bare Ge(100), with buckled dimers (p(2×2)), Al atom (in C4H10AlO; bonded to O and C, and to 2 Ge of the surface) of the adsorbed product of the step AlMe2(OiPr) → AlMe(OiPr)* + Me*, coverage 0.78 per nm²; r2SCAN on r2SCAN+rVV10 geometries (remark: the product may have lower forms); Bader charge of Al (ground state): 2.15 e; Bader charge of Al (with the core hole, counting its charge): 1.48 e; adsorbate's gain of Bader electrons with the core hole (which overstates the charge transfer): 1.29